First-principles data

Compound; Symmetry; Case; Functional; Remark; Result
2H-MoS₂; -; N_S-Nb_Mo associate, 2H polytype, at the measured lattice, charge 0, Cs symmetry, local vibrational mode: the 3rd highest of 4; GGA-PBEsol; -; vibrational frequency in the harmonic approximation 552 1/cm
N_O in amorphous In-Ga-Zn-O (In:Ga:Zn = 1:4:1); -; at an O site originally bonded to Ga at 1.81 Å, Ga at 1.91 Å, In at 2.12 Å; HISS; "a learned potential made the glass; not checked against measurements, and a related check on crystals missed; a single hole may be bound too weakly; one site in one model"; effective U of the defect -0.13 eV
the gas-phase dissociation c-C4H2F6 → C4H2F5 (SMILES F[C]1CC(F)(F)C1(F)F) + F; -; parent molecule: 1,1,2,2,3,3-hexafluorocyclobutane; PBE0-D3(BJ)//ωB97X-D3(BJ); not checked against measurements; bond cleavage energy at 0 K 4.88 eV
Ta(NH)Br₂* → TaNBr₂* + H* on the N-terminated ε-TaN(101̄1) surface; -; -; RPBE//rev-vdW-DF2; this method puts whole depositions too far uphill; reaction energy with each species adsorbed separately -0.64 eV
low-density amorphous InGaZnO₄ (5.24 g/cm³); -; "In atom (neighbours O at 2.02, 2.11, 2.13, 2.15 and 2.18 Å; nearest metal In at 3.10 Å; 4.56 Å from the defect) at interstitial H (charge 0; as H on metal; nearest metals Zn at 1.7 Å, Zn at 2.3 Å, Zn at 2.9 Å, Ga at 3.1 Å and In at 3.4 Å)"; r²SCAN; "a learned potential made the glass; this method's Ga and In couplings were 30 to 70% too small in two measured radicals; the isotropic part lacks core polarization; this form is never the stable one in HSE06"; "isotropic hyperfine interaction with the indium-115 nucleus 14.8 MHz; ¹¹⁵In HFCC (smallest-magnitude principal component) 9.5 MHz; principal hyperfine parameter Aii of ¹¹⁵In (second largest in magnitude) 10.7 MHz; largest-magnitude principal value of the ¹¹⁵In hyperfine tensor 24.1 MHz"
H₃PO₄-aided reaction of Si(OH)₃-NH₂ (SiN cluster model) with liquid water to break the Si-N bond; -; 3 further explicit waters, etchant at 1 mol/L, associative path; PBE0-D3(BJ)/SMD//B3LYP-D4; "this method missed its lab check; the change with temperature is unreliable; ωB97M-V's Si-N barriers are far below those from measured etch rates"; "log10 of the Eyring rate constant per bond (s⁻¹) at 80 °C and 1 M etchant 5.9; log10 of the Eyring rate constant per bond (s⁻¹) at 160 °C and 1 M etchant 7.2"
amorphous SiO₂ with 4.1 OH/nm²; -; "reaction C6H15OSi* + H* → C6H16OSi at a full inhibitor layer of butyl(dimethylamino)dimethylsilane (bound by SiMe2(nBu)(NMe2) + H* → SiC6H15* + C2H7N; 2.1 per nm²), 1.45 nm² cell"; transition-state theory on ωB97M-V//r2SCAN+rVV10; "r2SCAN+rVV10 missed its lab check on layers' densities and losses; one patch of a glass that a learned potential made; the slab has a lower form; with estimated vibrations"; "Arrhenius activation energy of the gaseous product's desorption step, 250 °C 0.96 eV; log10 of the rate coefficient for desorption of the gaseous product in s⁻¹ at 250 °C 8.6"
amorphous HfO2 with 6.7 F per nm²; -; ligand transfer F* + SiCl4 → Cl* + SiFCl3, which hands Cl to a top Hf atom (originally bonded to 5 F and 1 O), 1.19 nm² cell; rev-vdW-DF2//r2SCAN+rVV10; "r2SCAN+rVV10 missed its lab check on barriers; one patch of a glass that a learned potential made; the surface is metastable, as it has a lower form"; "activation barrier relative to the adsorbed state 0.79 eV; ETS − E_separated reactants 0.30 eV; Ea,rev (from the adsorbed products) 0.68 eV; overall energy barrier, desorption included (largest energy rise from any state to any later state) 0.79 eV"
surface obtained by adding 3.4 HCl units per nm² to clean Si(100) with p(2×2) dimer buckling; -; recoil ejection of Cl from the surface, kick along the outward normal to the Cl atom, which has 1 Cl-Si bond to the surface and is outermost, 1.18 nm² cell at 0 K; PBEsol on r2SCAN geometries; the same calculation in r2SCAN missed its lab check on differences between elements' cohesive energies; unrelaxed binding energy of Cl (cost of removal as a neutral atom, all atoms fixed) 4.38 eV
a-In-Zn-O (cation ratio In:Zn = 1:3); -; "Zn atom (bonded to 4 O; 3.88 Å from the defect) (the higher in coupling of 2 such) at an O vacancy (charge 0; the missing O was bonded to 1 In and 3 Zn; nearest metals Zn at 1.4 Å, Zn at 1.8 Å, In at 2.0 Å, Zn at 2.5 Å and Zn at 3.1 Å)"; r²SCAN; "such values missed their lab check; a learned potential made the glass; the structure isn't a minimum in HSE06"; "C_Q (e²qQ/h) of ⁶⁷Zn 12.8 MHz; EFG asymmetry parameter η 0.42"
(112̄0) facet of α-AlF₃; -; reaction Al(CH3)* + F* + CH4(g) → Al(CH3)2* + HF(g) at a top Al atom (originally bonded to 5 F), 1.39 nm² cell; ωB97M-V//r2SCAN+rVV10; "not checked against measurements; a state may be metastable"; reaction energy of the ligand's uptake 3.35 eV
the gas-phase ion-pair formation e⁻ + tBuBr → CH3CBr(CH2)CH3⁺ (rearranged) + H⁻ + e⁻; -; parent molecule: tert-butyl bromide; PBE0-D3(BJ)//ωB97X-D3(BJ); not checked against measurements; minimum energy thermochemically required for the reaction at 0 K 10.34 eV
GaN; P63mc; O on N's site at the threading edge (a-type) dislocation, Burgers vector 1/3⟨11-20⟩, line along [0001], glide plane (1-100), core structure: 5/7 ring, one defect per 10.4 Å of line; r²SCAN; this method missed its lab check in Si; "Eb to the dislocation, attraction positive, EF − E_VBM = 51% of Eg, q = 0 at the core and +1 in the bulk 1.29 eV; Eb to the dislocation (q = +1, Eb > 0 attractive) 1.02 eV"
splitting of chemisorbed CH₃CCHCCH₃ into adsorbed CH₃CCHCCH₂ and a hydrogen adatom on Al-terminated θ-CuAl₂(001); -; -; rev-vdW-DF2; -; "C–H distance in the transition state, breaking bond 1.87 angstrom; abs(ν_imag) at the TS, rigid slab 495 1/cm; net atomic Bader charges summed over the adsorbate in the transition state -2.34 e; ZPVE correction to the forward barrier height -0.16 eV"
wz-GaN with a cation-site Lu concentration of 16.7%; -; (0001) film at -1% biaxial strain, one quasi-random Ga40Lu8N48 cell; DFT-LDA; not checked against measurements; "cell length a 3.205 angstrom; lattice parameter c 5.231 angstrom"
gaseous Ga(O2CH)2; -; name: bis(formato)gallium; ωB97X-D3(BJ); -; "shortest center-to-ligand Ga-O distance 1.995 angstrom; longest center-to-ligand Ga–O distance 2.141 angstrom; smallest oxygen–gallium–oxygen angle 64 °; largest O–Ga–O bond angle 146 °"